Simulation summary

Rh3Cu5 (I-4m2) | PET-OMat-S (machine-learned potential) (remark: without LO-TO splitting) | top zone-centre optical mode: 240 cm-1
rhombohedral Li2InBiBr6 (R-3) | r²SCAN | hole effective mass (harmonic mean over directions): 0.561 m_0 | shear modulus (VRH average): 7.14 GPa | Young's modulus E in the Hill approximation: 18.33 GPa | VRH Poisson's ratio: 0.284 | polycrystalline longitudinal sound velocity: 2.411 km/s
monoclinic Bi7PS12 (Pm) | GW (G0W0 from PBEsol) | calculated Eg: 1.2 eV
Fe2PtB2 (P4/mbm) | PBEsol | density of states N(E) averaged over approximately EF ± 0.2 eV: 0.712 states/eV per atom | degree of spin polarisation around EF: -24.34 % | highest spin magnetic moment among all atomic sites: 1.893 Bohr magnetons | local orbital moment on the most magnetic species: 0.026 Bohr magnetons | shear modulus (VRH average): 97.21 GPa | Young's modulus E in the Hill approximation: 259.5 GPa